formula  symmetry  functional  absorption of a small sphere in water (400 to 700 nm) [μm²/μm³]  absorption of a small sphere in water (700 to 1350 nm) [μm²/μm³]
Zr$_{3}$MoAl$_{8}$  R3m, rhombohedral  r²SCAN  11  5.0
YCo$_{6}$Sn$_{6}$  P6/mmm, hexagonal  r²SCAN  11  5.2
SrLaAg$_{2}$Ge$_{2}$  P$\bar{3}$m1, trigonal  r²SCAN  23  6.2
W$_{3}$O$_{8}$  Cmmm, orthorhombic  r²SCAN+U  3.4  19
Pd$_{15}$PtZn$_{4}$  P4/mmm, tetragonal  r²SCAN  17  3.6
Ag$_{5}$ZnGa  P4/mmm, tetragonal  r²SCAN  32  1.2
VRu$_{2}$Rh$_{5}$  Fmm2, orthorhombic  r²SCAN  6.3  2.1
CaPdPtIn$_{2}$  P4/nmm, tetragonal  r²SCAN  29  4.4
HoRh$_{2}$Si$_{2}$  I4/mmm, tetragonal  r²SCAN  22  4.8
Ti$_{6}$CON  P4$_{2}$nm, tetragonal  r²SCAN  15  6.2
Tm3Cu4Sn4  Immm  r²SCAN  12  4.9
Sr2Pd6ZnB  R-3m  r²SCAN  18  5.2
Zr$_{4}$Ga$_{3}$  P6/mmm, hexagonal  r²SCAN  13  4.5
InGa$_{3}$Sn$_{3}$  R$\bar{3}$, rhombohedral  r²SCAN  5.4  1.5
Y5Rh4In  P4/mmm  r²SCAN  21  6.8
Pu$_{3}$Sb  Pm$\bar{3}$m, cubic  r²SCAN+rVV10  15  4.4
RhPt$_{6}$Al  P4/mmm, tetragonal  r²SCAN  13  3.2
Ta$_{5}$Mo$_{4}$Co  P4/mmm, tetragonal  r²SCAN  12  4.5
Ti$_{3}$P  I$\bar{4}$, tetragonal  r²SCAN  16  4.4
Ag$_{3}$Ga$_{2}$Al$_{2}$  C2/m, monoclinic  r²SCAN  10  4.2
Ca$_{2}$Cu$_{3}$ZnP$_{4}$  P$\bar{4}$m2, tetragonal  r²SCAN  11  9.9
La$_{4}$GeBiS$_{2}$  P2/m, monoclinic  r²SCAN+rVV10  13  7.3
CaY2SnN  P4/mmm  r²SCAN  12  9.2
MgTi$_{2}$Ni$_{3}$  P4/mmm, tetragonal  r²SCAN  12  8.1
Hf$_{2}$FeRh  P4/mmm, tetragonal  r²SCAN  14  7.0
WFe$_{2}$Ir  I$\bar{4}$m2, tetragonal  r²SCAN  8.3  3.8
Ni$_{3}$AuAs$_{8}$  R$\bar{3}$, rhombohedral  r²SCAN  7.8  2.7
TiTa$_{2}$Se$_{6}$  C2/m, monoclinic  r²SCAN+rVV10  20  7.0
Sc$_{4}$MgRhIr$_{2}$  R$\bar{3}$m, rhombohedral  r²SCAN  19  4.5
CdSnAsP  R3m, rhombohedral  r²SCAN+rVV10  6.9  2.5
Dy$_{4}$RhCd  F$\bar{4}$3m, cubic  r²SCAN  15  5.8
SrMgSn  P$\bar{6}$2m, hexagonal  r²SCAN  13  1.2